First-principles data

2H-MoSe$_2$ (P6$_3$/mmc), Ge$_\text{Mo}$ defect / DFT-HSE06 / shortest Ge–Se separation, defect charge -1: 2.50 Å / displacement of Ge from the lattice site in charge state -1: 0.07 Å / shortest Ge–Se separation, defect charge -2: 2.51 Å / displacement of Ge from the lattice site in charge state -2: 0.07 Å